| formula | case | method | remark | electronic energy change of the reaction, ΔE [eV] | Gibbs reaction energy at 200 °C, all gases at 1 bar each [eV] | Gibbs reaction energy at 300 °C, all gases at 1 bar each [eV] | Gibbs reaction energy at 400 °C, all gases at 1 bar each [eV] |
|---|---|---|---|---|---|---|---|
| formation of solid MoSi<sub>2</sub> from MoO<sub>2</sub>Cl<sub>2</sub>(g), 4 SiHCl<sub>3</sub>(g) and 3 H<sub>2</sub>(g) with release of 2 SiCl<sub>3</sub>OH(g) and 8 HCl(g) | - | r2SCAN+rVV10//rev-vdW-DF2 | this method missed its lab check, putting depositions too far uphill | 1.65 | 0.53 | 0.26 | -0.01 |
| reaction Rh(EtCp)(cod)(g) + 81/2 H2O2(g) → Rh(s) + 15 CO2(g) + 51 H2O(g) | cod: 1,5-cyclooctadiene | r2SCAN+rVV10//rev-vdW-DF2 | this method missed its lab check, putting depositions too far uphill | -129.01 | -145.99 | -149.34 | -152.59 |
| reaction MoO2(acac)2(g) + 12/7 Al(CH3)3(g) → Mo(s) + 12/7 Al(acac)(CH3)2(g) + 2/7 Hacac(g) + 3/7 CHCCCH(g) + 2 H2O(g) | Hacac: acetylacetone (enol), acac: acetylacetonate | rev-vdW-DF2 | this method missed its lab check, putting depositions too far uphill | -0.40 | -1.40 | -1.62 | -1.82 |
| reaction Ru(dmbd)(CO)3(g) + 1/2 (CH3)3CNH2(g) → Ru(s) + 3/2 dmbd(g) + 3/2 CO2(g) + 1/2 HCN(g) | dmbd: 2,3-dimethylbutadiene | rev-vdW-DF2 | this method missed its lab check, putting depositions too far uphill | 0.79 | -0.58 | -0.85 | -1.11 |
| the reaction 1/2 [Cu(iPr-amd)]2(g) → Cu(s) + 4/3 CH3CCH(g) + C2H2(g) + 2 HCN(g) + 23/6 H2(g) | iPr-amd: N,N'-diisopropylacetamidinate | r2SCAN+rVV10//rev-vdW-DF2 | this method missed its lab check, putting depositions too far uphill | 10.73 | 4.01 | 2.86 | 1.70 |
| reaction IrCp(CO)2(g) + 12 H2O(g) → Ir(s) + 7 CO2(g) + 29/2 H2(g) | - | optB88-vdW//rev-vdW-DF2 | this method missed its lab check, putting depositions too far uphill | 2.98 | -3.58 | -4.42 | -5.31 |
| reaction Ir(acac)3(g) → Ir(s) + 27/4 C(s) + 3 CO2(g) + 21/4 CH4(g) | acac: acetylacetonate | r2SCAN+rVV10//rev-vdW-DF2 | this method missed its lab check, putting depositions too far uphill | -4.52 | -9.65 | -10.61 | -11.55 |
| the reaction Nb(CH3)3Cl2(g) + 6 SiH3Cl(g) → NbSi2(s) + 3 SiH2Cl2(g) + SiCl2(g) + 9/2 H2(g) + 3 CH4(g) | - | rev-vdW-DF2 | this method missed its lab check, putting depositions too far uphill | -3.73 | -5.81 | -6.24 | -6.67 |
| reaction 5 Mo((CH3)3CN)2(N(CH3)2)2(g) + 3 SiCl4(g) → Mo5Si3(s) + 10 CH3C(CH2)CH3(g) + 10 CH3NCH2(g) + 4 H2(g) + 5 N2(g) + 12 HCl(g) | - | optB88-vdW//rev-vdW-DF2 | this method missed its lab check, putting depositions too far uphill | 27.06 | -0.29 | -5.21 | -10.13 |
| reaction Ta(CH3O)5(g) + 2 SiH2Cl2(g) → TaSi2(s) + 5 CO(g) + 15/2 H2(g) + 4 HCl(g) | - | optB88-vdW//rev-vdW-DF2 | this method missed its lab check, putting depositions too far uphill | 13.58 | 3.42 | 1.70 | -0.02 |
| reaction RuH2(PF3)4(g) + 18 AlH3(N(CH3)3)(g) → RuAl6(s) + 12 AlH2F(g) + 18 N(CH3)3(g) + 10 H2(g) + 4 PH3(g) | - | r2SCAN+rVV10//rev-vdW-DF2 | this method missed its lab check, putting depositions too far uphill | 3.04 | -15.75 | -19.31 | -22.87 |
| reaction 2 Al(CH3CH(CH2)CH3)3(g) + Cu(acac)2(g) → CuAl2(s) + 2 Hacac(g) + 6 CH3C(CH2)CH3(g) + 2 H2(g) | Hacac: acetylacetone (enol), acac: acetylacetonate | optB88-vdW//rev-vdW-DF2 | this method missed its lab check, putting depositions too far uphill | 2.88 | -2.93 | -3.98 | -5.03 |
| reaction CH3CH2OH(g) → 1/2 CO2(g) + 3/2 CH4(g) | - | optB88-vdW//rev-vdW-DF2 | not checked against measurements | -0.71 | -1.40 | -1.52 | -1.63 |
| reaction 11/2 [Al(N(CH3)2)3]2(g) + 2 TaF5(g) → Ta2Al(s) + 10 Al(N(CH3)2)2F(g) + 13 CH3NCH2(g) + 13/2 H2(g) | - | r2SCAN+rVV10//rev-vdW-DF2 | this method missed its lab check, putting depositions too far uphill | 28.85 | 8.37 | 4.66 | 0.95 |
| reaction 3 Ir(acac)(CO)2(g) + 5 SiH4(g) → Ir3Si5(s) + 3 CH3C(O)CHCCH2(g) + 3/2 CO2(g) + 9/2 CO(g) + 10 H2(g) + 3/2 H2O(g) | acac: acetylacetonate | rev-vdW-DF2 | this method missed its lab check, putting depositions too far uphill | 2.16 | -6.66 | -8.30 | -9.96 |
| reaction NiCp2(g) + 2/3 Si3H8(g) → NiSi2(s) + 2 CpH(g) + 5/3 H2(g) | - | rev-vdW-DF2 | this method missed its lab check, putting depositions too far uphill | -2.46 | -3.41 | -3.61 | -3.81 |
| the reaction WO2Cl2(g) + 10 SiH3Cl(g) → WSi2(s) + 6 SiCl2(g) + 2 SiO(g) + 15 H2(g) | - | RPBE//rev-vdW-DF2 | this method missed its lab check, putting depositions too far uphill | 9.11 | 1.34 | -0.10 | -1.56 |
| the reaction NiCp2(g) + SiH3N(CH3)2(g) → NiSi(s) + 2 CpH(g) + CH3NCH2(g) + H2(g) | - | r2SCAN+rVV10//rev-vdW-DF2 | this method missed its lab check, putting depositions too far uphill | -0.05 | -1.40 | -1.65 | -1.91 |
| reaction 52 TiAl(s) + Al(CH3CH(CH2)CH3)3(g) → 53/2 TiAl2(s) + 27/2 TiH2(s) + 12 TiC(s) | - | optB88-vdW//rev-vdW-DF2 | this method missed its lab check, putting depositions too far uphill | -31.47 | -30.13 | -29.40 | -28.70 |
| reaction TiCl<sub>4</sub>(g) + 4 SiH<sub>3</sub>N(CH<sub>3</sub>)<sub>2</sub>(g) → TiSi<sub>2</sub>(s) + 4 CH<sub>3</sub>NCH<sub>2</sub>(g) + 2 SiCl<sub>2</sub>(g) + 8 H<sub>2</sub>(g) | - | rev-vdW-DF2 | this method missed its lab check, putting depositions too far uphill | 8.26 | 1.79 | 0.66 | -0.49 |